Computed values

Compound  Symmetry  Case  Theory  Remark  Result
Pd2InS3  P-3m1, no. 164  substitutional lead on the indium site, 1-in-6 replacement  hybrid DFT (HSE06)  doubtful: the cells may differ in a second way, such as a distortion that only some of them made, so their differences needn't come from the stated change  density of states within about 0.4 eV of the Fermi level 0.210 states/eV per atom
Nb2CrRuN2  P4mm  -  MACE-MPA-0 (machine-learned potential)  -  lowest optical phonon at the zone centre (negative if imaginary) 88.76 cm⁻¹
Mg2ZrO4  C2/m  neutral Zr vacancy, 42-atom cell, from the pure elements  DFT (PBEsol)  -  formation energy 16.69 eV
Ba6NO3F2  C2/m, no. 12  neutral barium vacancy (site 2 of 2), pure-element reservoirs, 36-atom supercell  SevenNet-l3i5 (machine-learned potential)  -  formation energy 0.57 eV
Pb6S2Se3Te  P3m1, no. 156  substitutional antimony on the selenium site (site 1 of 3), 1-in-12 replacement  AM05  -  calculated gap between filled and empty levels 0.000 eV
Mg9GaSn2  P4/mmm, no. 123  substitutional zinc on the tin site, 1-in-8 replacement  PET-MAD-S 1.6 (machine-learned potential)  -  substitution energy 0.65 eV
MgCoF5  C2/c, no. 15  neutral cobalt vacancy, 28 atoms per supercell  DFT (PBEsol)  not the ground state  net spin moment of the cell 15 μB; largest spin moment on one atom 3.241 μB
Nb2MoAlC2  P3m1, no. 156  neutral niobium vacancy (site 4 of 4), pure-element reservoirs, 48-atom supercell  r²SCAN+SOC  doubtful: it includes the strain energy of another functional's geometry  formation energy 5.10 eV
MgIn2SiO6  I4/m, no. 87  -  rMS-RPBEl  -  mean electron effective mass 0.21 m_e
PtAg3  Pm-3m, no. 221  substitutional molybdenum on the platinum site, 11.1% Mo doping  r²SCAN+D3(BJ)  -  density of states within about 0.4 eV of the Fermi level 0.304 states/eV per atom; spin polarisation near the Fermi level -1.34 %; net spin moment of the cell 4.493 μB; largest spin moment on one atom 3.300 μB
In4Ga3As6Sb  Cm, no. 8  substitutional tin on the arsenic site (site 2 of 6), 1-in-18 replacement  r²SCAN+D3(BJ)  -  substitution energy 1.67 eV
Co2Pt6Cu5Ni3  C2, no. 5  -  EAM (force field)  -  elastic Debye temperature 277.6 K
ZrSn3Te8  P2/m, no. 10  -  rev-vdW-DF2  -  formation energy -0.28 eV/atom
ZrTiSn  P-62m, no. 189  -  r²SCAN+SOC  -  formation energy -0.51 eV/atom
Ag2GeTe3  Imm2, no. 44  -  r²SCAN+SOC  -  density of states within about 0.2 eV of the Fermi level 0.163 states/eV per atom
Ti2Ag3(110) slab  P4/nmm, no. 129  slab thickness = 4.7 Å  DFT (PBEsol)  -  density of states within about 0.2 eV of the Fermi level 0.903 states/eV per atom; spin polarisation near the Fermi level -3.10 %; largest spin moment on one atom 0.889 μB